Calculated properties

According to scalar-relativistic ωB97M-V, a pair of neutral Sc and Kr atoms in vacuum (state: lowest found, energy reference: free atoms) (remark: not checked against measurements) has an energy relative to the separated atoms at R = 2 Å of 3.850 eV, an energy relative to the separated atoms at R = 2.2 Å of 1.949 eV, an energy relative to the separated atoms at R = 2.4 Å of 1.039 eV, an energy relative to the separated atoms at R = 2.6 Å of 0.605 eV, an energy relative to the separated atoms at R = 2.8 Å of 0.381 eV and an energy relative to the separated atoms at R = 3 Å of 0.247 eV.

According to scalar-relativistic r²SCAN, an isolated pair of neutral Al and Rh atoms (lowest electronic state found, relative to the separate atoms) (remark: not checked against measurements) has an energy relative to the separated atoms at R = 0.2 Å of 10605.6 eV, an energy relative to the separated atoms at R = 0.25 Å of 6499.5 eV, an energy relative to the separated atoms at R = 0.3 Å of 4260.1 eV, an energy relative to the separated atoms at R = 0.35 Å of 2958.7 eV, an energy relative to the separated atoms at R = 0.4 Å of 2121.4 eV and an energy relative to the separated atoms at R = 0.45 Å of 1523.8 eV.

At the scalar-relativistic Hartree-Fock level, a pair of neutral S and Mn atoms in vacuum (state: lowest found, energy reference: free atoms) (remark: not checked against measurements) shows an energy relative to the separated atoms at R = 1.8 Å of 1.000 eV.

At the scalar-relativistic CCSD(T) level, an isolated pair of neutral P and Tl atoms (lowest electronic state found, relative to the separate atoms) (remark: not checked against measurements; lacks spin-orbit coupling, which matters here) shows an energy relative to the separated atoms at R = 1.6 Å of 9.754 eV, an energy relative to the separated atoms at R = 1.8 Å of 3.174 eV, an energy relative to the separated atoms at R = 2 Å of 0.498 eV, an energy relative to the separated atoms at R = 2.2 Å of -0.778 eV and an energy relative to the separated atoms at R = 2.4 Å of -1.260 eV.

At the scalar-relativistic r²SCAN level, a pair of neutral Cl and K atoms in vacuum (state: lowest found, energy reference: free atoms) (remark: not checked against measurements) shows an energy relative to the separated atoms at R = 1.6 Å of 8.485 eV, an energy relative to the separated atoms at R = 1.8 Å of 1.959 eV, an energy relative to the separated atoms at R = 2 Å of -1.606 eV and an energy relative to the separated atoms at R = 2.2 Å of -3.394 eV.

At the scalar-relativistic LDA level, a pair of neutral As and Nb atoms in vacuum (state: lowest found, energy reference: free atoms) (remark: not checked against measurements) shows an energy relative to the separated atoms at R = 0.3 Å of 8549.8 eV, an energy relative to the separated atoms at R = 0.35 Å of 5750.4 eV, an energy relative to the separated atoms at R = 0.4 Å of 3975.5 eV, an energy relative to the separated atoms at R = 0.45 Å of 2860.2 eV, an energy relative to the separated atoms at R = 0.5 Å of 2112.2 eV and an energy relative to the separated atoms at R = 0.6 Å of 1115.6 eV.

At the scalar-relativistic MP2 level, a pair of neutral P and V atoms in vacuum (state: lowest found, energy reference: free atoms) (remark: not checked against measurements) shows an energy relative to the separated atoms at R = 1.8 Å of -1.567 eV and an energy relative to the separated atoms at R = 2 Å of -1.368 eV.

According to scalar-relativistic MP2, a pair of neutral Al and Se atoms in vacuum (state: lowest found, energy reference: free atoms) (remark: not checked against measurements) has an energy relative to the separated atoms at R = 1.2 Å of 33.09 eV, an energy relative to the separated atoms at R = 1.3 Å of 21.19 eV, an energy relative to the separated atoms at R = 1.4 Å of 12.67 eV, an energy relative to the separated atoms at R = 1.5 Å of 6.651 eV, an energy relative to the separated atoms at R = 1.6 Å of 2.513 eV and an energy relative to the separated atoms at R = 1.8 Å of -1.993 eV.